Calculated properties

Formula & System & Method & Remark & Result \\
\hline
CH3Cl adsorbed on Mo(110) & - & r²SCAN+rVV10//rev-vdW-DF2 & the same calculation in rev-vdW-DF2 missed its lab check & adsorption energy, with more negative values meaning stronger binding -0.81 eV; ΔE_f (vs. CH₄(g), HCl(g), H₂(g)) 0.13 eV \\
dehydrated surface of amorphous SiO₂ bearing strained, exposed Si centers and 1.4 free OH groups per square nanometer & methylsilane adsorbed, 1.45 nm² of surface per supercell & transition-state theory on rev-vdW-DF2//r²SCAN+rVV10 & not checked against measurements; one patch of a glass that a learned potential made; the slab has a lower form & Arrhenius parameter E_a of molecular desorption at 250 °C 0.27 eV; 150 °C rate constant for desorption as the intact molecule, as log10(k/s⁻¹) 11.9; 250 °C rate constant for desorption as the intact molecule, as log10(k/s⁻¹) 12.5; 350 °C rate constant for desorption as the intact molecule, as log10(k/s⁻¹) 12.9 \\